MACE-MPA-0 (machine-learned potential) gives Si3Ge5 (Cm) a ΔEf of 0.09 eV atom⁻¹.